{"formula": "B1 magnesium monoxide", "case": "F_i, in the q = -1 charge state", "xc": "HSE06", "separation between the fluorine atom and each of its 4 nearest magnesium atoms [Å]": 1.87, "F–Mg bond-stretching force constant (4 nearest Mg neighbours) [eV/Å²]": 9.0, "separation between the fluorine atom and each of its 4 nearest oxygen atoms [Å]": 2.16, "F–O bond-stretching force constant (4 nearest O neighbours) [eV/Å²]": 10.8}